{"formula": "ReSSe", "sg": "P3m1", "xc": "PBE+D3(BJ)", "V/N [A^3/atom]": 18}
{"formula": "TaNbC", "sg": "P3m1", "xc": "PBEsol", "ρ0λ along c [10⁻¹⁶ Ω m²]": 24.27}
{"formula": "ordered Ge1.5Si1.5N4", "sg": "C2", "case": "+1% [100] uniaxial strain", "xc": "PBE", "a [Å]": 9.525, "b-axis lattice constant [Å]": 6.649, "c [Å]": 6.655, "ρ [g cm⁻³]": 4.591, "mean NN distance [Å]": 1.775, "shortest bond length from Ge to its first coordination sphere [Å]": 1.848}
{"formula": "HgAsNI2", "sg": "Amm2", "xc": "rev-vdW-DF2", "ρ [g cm⁻³]": 5.641, "mean NN distance [Å]": 2.303, "a [Å]": 4.016, "b-axis lattice constant [Å]": 10.98, "c [Å]": 7.256, "mean first-shell distance at the As site [Å]": 1.640}